Computed values

| formula | space group | case | functional | remark | result | experiment |
|---|---|---|---|---|---|---|
| tetragonal EuGd2Se4 | I-42d | - | PBE+U | - | net spin moment 3.00 μB/atom | - |
| rhombohedral TaAsBr | R3m | external pressure of 1 GPa | optB88-vdW | - | calculated band-gap energy 0.00 eV | - |
| orthorhombic Fe2PtNi | Pmm2 | -1% (010) biaxial strain | DFT-PBEsol | - | cell parameter a 2.579 angstrom; b lattice parameter 4.205 angstrom; lattice constant c 4.433 angstrom; volumetric mass density 12.62 g/cc; ⟨d_NN⟩ 2.519 angstrom; minimum first-shell distance around Fe 2.488 angstrom | - |
| tetragonal GaH2F | P4/mmm | - | DFT-PBEsol | - | volume per atom 11.8 A^3/atom | - |
| cubic YPdZnAl | F-43m | - | DFT-PBE | without LO-TO splitting | highest optical phonon frequency at Γ 208 cm^-1 | - |
| WC-type MoP | - | external pressure of 2.5 GPa | WC | - | average DOS within approximately ±0.2 eV of the Fermi level 0.397 states/eV per atom; Fermi velocity averaged over the Fermi surface 6.129 10⁵ m/s | - |
| Mo4SSe5Te2 | Pm | - | PBE+D3(BJ) | - | minimum first-shell distance around Se 2.528 angstrom; largest Se–ligand distance in the first coordination shell 2.537 angstrom | - |
| MoTiS4 | Cmmm | on the lattice of MoZrS4 | DFT-PBE | - | average DOS within approximately ±0.2 eV of the Fermi level 0.839 states/eV per atom | - |
| orthorhombic FeB | Pnma | spin polarisation off | DFT-PBE | - | average DOS within approximately ±0.2 eV of the Fermi level 1.272 states/eV per atom | - |
| MgZnO2 | P3m1 | -1% biaxial strain in the (10-10) plane | PBE+D3 | - | volume per atom 12.1 A^3/atom | - |
| orthorhombic BC2N | P2221 | -1.6% (010) biaxial strain | GW (G0W0 from PBEsol) | - | calculated band-gap energy 3.54 eV | unstrained BC2N (phase not stated): band gap 2.1 eV (indirect, high-resolution EELS) |
| orthorhombic ScTaO4 | Pnc2 | -1.6% [001] uniaxial strain | DFT-PBE | - | volume per atom 11.8 A^3/atom | - |
| orthorhombic ordered Ga0.5Al0.5BN2 | Amm2 | -1% [100] uniaxial strain | HSE06@PBE | - | calculated E_g^dir 4.541 eV | - |
| tetragonal LaPd2Si2 | I4/mmm | - | WC | - | average DOS within approximately ±0.2 eV of the Fermi level 0.524 states/eV per atom | - |
| monoclinic VCrH | Cm | +4.5% biaxial (001) strain at constant perpendicular cell length | DFT-PBE | - | calculated band-gap energy 0.00 eV | - |
| rhombohedral ordered AgCl0.5Br0.5 | R-3m | -1.5% (0001) biaxial strain | DFT-PBE | - | total energy per atom referenced to zero strain 1.192 meV per atom; ⟨σ_∥⟩ (tension positive) -0.520 GPa | - |
| monoclinic HfTaSe4 | C2/m | - | optB86b-vdW | doubtful: it includes the strain energy of another functional's geometry | formation energy per atom -1.05 eV per atom | - |
| scheelite RbO4I | - | - | HSE06@PBE | - | calculated E_g^dir 4.587 eV | - |
| LaIrGe3 | I4mm | -1% biaxial strain in the (001) plane | DFT-r2SCAN | - | average DOS within approximately ±0.2 eV of the Fermi level 0.274 states/eV per atom; total energy per atom referenced to zero strain 2.833 meV per atom; ⟨σ_∥⟩ (tension positive) -2.145 GPa | - |
| CuInPCl | I212121 | -1% biaxial strain in the (001) plane | DFT-PBEsol | - | volume per atom 22.5 A^3/atom | - |
| trigonal ScGe2SbSe5 | P3m1 | - | SCAN | - | calculated E_g^dir 0.755 eV | - |
| tetragonal BaPd2As2 | I4/mmm | C2/m before relaxation | SevenNet-l3i5 (machine-learned potential) | - | E − E(P4/mmm) -19.39 meV per atom | - |
| Ti2CN | P4/mmm | at 4 GPa | SevenNet-0 (machine-learned potential) | without LO-TO splitting | highest optical phonon frequency at Γ 550 cm^-1 | - |
| B2 IrAl | Pm-3m | - | DFT-PBE | - | volume per atom 13.8 A^3/atom | - |